First-principles data

According to r²SCAN, cubic Co2 Fe1 Mn1 (#225) has a net magnetic moment of 2.28 μB/atom.
At the PBEsol level, the (100) surface of La5ON4 (I4/m) shows a surface energy of 0.86 J/m2.
At the HSE06 level, triclinic C17 O31 S3 (#1) shows a calculated least direct gap of 6.15 eV.
According to r2SCAN+rVV10, Nb2C (P-3m1) has a density of 7.80 g/cm³, an energy above competing phases of 11 meV/atom, a cohesive energy of 7.68 eV/atom and a states at Fermi level of 0.28 per eV per atom. Experimentally, it has a density of 7.85 g/cm³ (Mo2C type, x-ray). Experimentally, Nb2C (hexagonal, P63/mmc) has a cohesive energy of 8.1 eV per atom (atomization energy from thermochemical data at 298 K).